{"formula": "tetragonal TmAgS2", "sg": "I41md", "xc": "r2SCAN meta-GGA", "D_calc [g/cc]": 6.66}
{"formula": "rhombohedral Li4CeY3Se8", "sg": "R-3m", "xc": "r2SCAN meta-GGA", "in-plane electron effective mass m*_ab [m_0]": 0.53, "m_e*[001] [m_0]": 0.64}
{"formula": "monoclinic CaZn3F8", "sg": "Cm", "xc": "r2SCAN meta-GGA", "C46 [GPa]": 1.1}
{"formula": "orthorhombic NiRhCu14", "sg": "Amm2", "xc": "r2SCAN meta-GGA", "Ni 3d electron count per atom (filled states)": 8.9, "DOS-weighted average of E − E_F over occupied Ni 3d states [eV]": -1.45, "Rh 4d electron count per atom (filled states)": 8.6, "DOS-weighted average of E − E_F over occupied Rh 4d states [eV]": -2.47, "Cu 3d electron count per atom (filled states)": 9.8, "DOS-weighted average of E − E_F over occupied Cu 3d states [eV]": -2.96}